Computed values

* phosphorus at the Σ7 (321)[-111] symmetric tilt grain boundary in fcc copper, one impurity atom per 0.96 nm²: r2SCAN (remark: only its sign was checked against measurements) solute-induced change in the work of separation per solute atom in the Rice-Wang model, lowest-energy site on either fracture surface (negative = embrittling) -0.62 eV, ΔW_sep per unit area with the solute on its preferred fracture surface, at the most stable site -0.10 J m⁻²
* Bi solute atom at the Σ9 (221) symmetric tilt grain boundary about the [1-10] axis in body-centred cubic Mo, one impurity atom per 0.89 nm²: r2SCAN (remark: only its sign was checked against measurements) solute-induced change in the work of separation per solute atom in the Rice-Wang model, lowest-energy site on either fracture surface (negative = embrittling) -2.95 eV, ΔW_sep per unit area with the solute on its preferred fracture surface, at the most stable site -0.53 J m⁻²
* manganese at the coincidence-lattice interface of rhodium (111) with the nitrogen-terminated (111) face of TiN, area per solute 1.00 nm², supercell with 16:13 surface cells, rotation angle 13.9°, in-plane strains in TiN of -0.4% and -0.4%: PBEsol (remark: the same calculation in r2SCAN missed its lab check; an idealized interface, with no sites tried inside the TiN) change in ideal work of separation per segregant atom, Rice-Wang thermodynamic model, segregant on the Rh fracture surface (negative if embrittling) 0.53 eV
* H at the Σ7 symmetric tilt grain boundary of bcc W with boundary plane (321) and tilt axis [-111], one impurity atom per 0.94 nm²: PBEsol (remark: only its sign in r2SCAN was checked against measurements) solute-induced change in the work of separation per solute atom in the Rice-Wang model, lowest-energy site on either fracture surface (negative = embrittling) -0.82 eV